DFT results

We ran DFT-PBE on NaSnS2 (space group Fd-3m, No. 227) (remark: doubtful: it includes the strain energy of another functional's geometry) and found that its ΔH_f is -0.68 eV per atom.
When HgZnSSe (space group P3m1, No. 156) is calculated with DFT (LDA), the ΔH_f is -0.49 eV per atom.
When Mn2PI (space group Cm, No. 8) is calculated with DFT-PBE, the ΔH_f is -0.20 eV per atom.
When KGdSiS4 (space group P2_1/m, No. 11) is calculated with PBE+U, the ΔH_f is -1.70 eV per atom.
When Ca2BiNbO6 (space group Pmm2, No. 25) is calculated with DFT-PBEsol, the ΔH_f is -2.42 eV per atom.
When Ga2PAs (space group P3m1) is calculated with DFT-PBE, the ΔH_f is -0.36 eV per atom.
When ordered MoSe0.5Te1.5 (space group P3m1, No. 156) is calculated with PBE+rVV10L, the ΔH_f is -0.35 eV per atom.
We ran MACE-MPA-0 (machine-learned potential) on MoCr6Co (space group P-6m2, No. 187) and found that its ΔH_f is 0.35 eV per atom.
We ran MACE-MPA-0 (machine-learned potential) on an atomically thin sheet of GeGaSbTe4 and found that its ΔH_f is -0.16 eV per atom.
We ran SevenNet-0 (machine-learned potential) on Mg2HfGeO6 (space group R3, No. 146) and found that its ΔH_f is -2.66 eV per atom.
When strontium aluminum niobate (space group P4/mmm, No. 123) is calculated with DFT-r2SCAN, the ΔH_f is -3.29 eV per atom.
We ran LAK on Ge2SbGaS5 (space group P3m1, No. 156) (remark: doubtful: it includes the strain energy of another functional's geometry) and found that its ΔH_f is -0.25 eV per atom.
When indium vanadate (space group Cmmm, No. 65) is calculated with AM05 (remark: doubtful: it includes the strain energy of another functional's geometry), the ΔH_f is -1.98 eV per atom.
We ran DFT-PBEsol on AgSb (space group P6_3/mmc, No. 194) and found that its ΔH_f is 0.07 eV per atom.
We ran DFT-PBE on CSi3 (space group Fmm2, No. 42) and found that its ΔH_f is 0.24 eV per atom.
We ran PBE+U on ilmenite-type MnGeO3 (space group R-3) and found that its ΔH_f is -2.10 eV per atom.
We ran DFT-r2SCAN on Ca2ZrTiO6 (space group Pmm2) (remark: doubtful: it includes the strain energy of another functional's geometry) and found that its ΔH_f is -3.46 eV per atom.
We ran DFT-PBEsol on CoPdSi2 (space group P2_1, No. 4) and found that its ΔH_f is -0.52 eV per atom.
We ran DFT-r2SCAN on NbWCr2N2 (space group P4mm, No. 99) (remark: doubtful: it includes the strain energy of another functional's geometry) and found that its ΔH_f is -0.48 eV per atom.
When SrFe2P4O14 (space group P-1, No. 2) (spins ferromagnetic) is calculated with DFT-r2SCAN (remark: doubtful: it includes the strain energy of another functional's geometry), the ΔH_f is -2.39 eV per atom.
When Cu2InAlO4 (space group C2/m, No. 12) is calculated with DFT-r2SCAN (remark: doubtful: it includes the strain energy of another functional's geometry), the ΔH_f is -1.78 eV per atom.
We ran DFT-PBEsol on GaBP2 (space group P-4m2, No. 115) and found that its ΔH_f is -0.20 eV per atom.
We ran DFT-r2SCAN on HfIrSi (space group P-62m) and found that its ΔH_f is -1.13 eV per atom.
We ran DFT-r2SCAN on SrCaTi2O6 (space group P4mm) and found that its ΔH_f is -3.44 eV per atom.
When LiPdGa2 (space group Fm-3m, No. 225) is calculated with DFT-PBE, the ΔH_f is -0.53 eV per atom.
We ran DFT-PBEsol on Mg2Sn3O5 (space group Imm2, No. 44) and found that its ΔH_f is -1.76 eV per atom.
We ran SevenNet-l3i5 (machine-learned potential) on ordered In0.4Ga0.6Sb (space group R3m, No. 160) and found that its ΔH_f is -0.11 eV per atom.
We ran SCAN on Ba2TiSnO6 (space group Fm-3m, No. 225) (remark: doubtful: it includes the strain energy of another functional's geometry) and found that its ΔH_f is -2.97 eV per atom.
When Ca2TiSnO6 (space group P4/mmm, No. 123) is calculated with DFT (LDA), the ΔH_f is -2.99 eV per atom.
When Ge4C (space group C2/m) is calculated with PET-OMat-S (machine-learned potential), the ΔH_f is 0.37 eV per atom.
When CaAl2HfO6 (space group P4/mmm, No. 123) is calculated with MS2 (remark: doubtful: it includes the strain energy of another functional's geometry), the ΔH_f is -2.96 eV per atom.
We ran DFT-PBE on In3Sc2AlN6 (space group P31m, No. 157) and found that its ΔH_f is -0.74 eV per atom.